Calculated properties

Sc$_{2}$SnSe$_{2}$S$_{2}$ (Cm)
functional: HISS
harmonic mean of the directional hole effective masses: 0.387 m_e
alloy formation enthalpy from the C2/m parent compounds Sc$_{2}$SnSe$_{4}$ and Sc$_{2}$SnS$_{4}$: -0.044 meV/atom

Al$_{4}$TiO$_{8}$ (C2/m)
functional: r²SCAN
harmonic mean of the directional hole effective masses: 3.882 m_e